Calculated properties

crystal, symmetry, case, method, calculated energy gap [eV], experiment
InGaO3, R32, -, PBE0@PBE, 3.6, "InGaO3 (β-Ga2O3 type, C2/m): band gap = 3.3 eV (approximate)"
K2NaCl3, P-3m1, "+1.5% biaxial strain in the (0001) plane, other dimensions held", HSE06@PBE, 6.3, -
4H-silicon carbide, -, 3 GPa, GW (G₀W₀@PBE), 3.1, "SiC (4H, P63mc) at ambient pressure: band gap = 3.2 eV (300 K)"
bismuth scandate (BiScO3), "R3c, No. 161", -, PBE, 3.1, -
AlInN3Y, "Imm2, No. 44", 16 GPa, r2SCAN, 2.3, -
La4MgOS6, "P63mc, No. 186", +1% [0001] uniaxial strain, PBE0, 4.6, -
CsBiF6, R-3, -0.5% biaxial strain in the (0001) plane, HSE06@PBE, 5.1, -
CdMgO4Zn2, "Pmm2, No. 25", -, r2SCAN, 1.3, -
YTaBr7F, P1, -, r²SCANh, 2.5, -
CoCu5Sn6, "P-3m1, No. 164", +2% [1-100] uniaxial strain, PBE, 0.0, -
PbGeBr2I2, R-3m, -, optB88-vdW, 1.3, -
C6Si5Sn, "P3m1, No. 156", -2% [0001] uniaxial strain, PBE, 1.0, -